DFT results

4H-SiC (P63mc), Li on C's site, on the 2a site with 4 Si neighbours at a mean 1.89 Å by DFT-r2SCAN (remark: this charge state isn't settled) => shortest Li–C bond length, q = +1 1.89 Å, off-center displacement of Li (charge state +1) 1.76 Å